Simulation summary

the reaction CH3N(CH3)CH2CHN(CH3)CH3* → CH3N(CH3)CH2CH* + N(CH3)2* on Co/Si-terminated CoSi2(110) was studied in harmonic transition-state theory on optB88-vdW//rev-vdW-DF2 (remark: the same calculation in rev-vdW-DF2 missed its lab check on barriers), where its log10(k_f/s⁻¹) at 200 °C equals 5.0, its log10(k_f/s⁻¹) at 300 °C equals 6.6, its log10(k_f/s⁻¹) at 400 °C equals 7.7 and its log10 of the reverse rate constant in s⁻¹ at 300 °C, per site at unit coverages equals -2.2.
the surface step Ir(acac)3* → Ir(CH3C(O)CC(CH3)O)(acac)2* + H* on a slab of Ir(111) carrying 3.7 preadsorbed CH3 per nm² (1.61 nm² cell, acac: acetylacetonate) was studied in harmonic transition-state theory on RPBE//rev-vdW-DF2 (remark: may be too fast, as any rise to the separated fragments isn't counted; the reactant is unbound in this method, so this means little), where its log10(k_f/s⁻¹) at 200 °C equals 8.8, its log10(k_f/s⁻¹) at 300 °C equals 9.6 and its log10(k_f/s⁻¹) at 400 °C equals 10.2.
cyclo[CH(O)CHCHCHCH]* → cyclo[CCHCH(O)CHCH]* + H* on Rh(100) was studied in harmonic transition-state theory on RPBE//rev-vdW-DF2, where its log10(k_f/s⁻¹) at 200 °C equals 4.0, its log10(k_f/s⁻¹) at 300 °C equals 5.7, its log10(k_f/s⁻¹) at 400 °C equals 6.8 and its log10 of the reverse rate constant in s⁻¹ at 300 °C, per site at unit coverages equals 9.2.
the reaction Ru(cymene)(chd)* + O* → Ru(cymene)* + cyclo[CH(O)CH2CH2CHCHCH]* on Ru(10-15) precovered with 5.9 O per nm² (1.69 nm² cell, chd: 1,3-cyclohexadiene, cymene: p-cymene) was studied in harmonic transition-state theory on RPBE//rev-vdW-DF2 (remark: the layer rearranges into a higher form than its reference, and a lower one may exist; an adsorbate's ring lies on the surface, and has nearly left its metal; an adsorbed state may be short-lived; it may split as it lands; the barrier may be far too high, as the path may not begin at the reactant's lowest pose; the search may have missed a lower arrangement of the layer; a lower path, on which other bonds change too, may exist; an earlier saddle may be higher; may be too fast, as any rise to the separated fragments isn't counted), where its log10(k_f/s⁻¹) at 200 °C, per site at unit coverages equals 5.9, its log10(k_f/s⁻¹) at 300 °C, per site at unit coverages equals 7.5 and its log10(k_f/s⁻¹) at 400 °C, per site at unit coverages equals 8.6.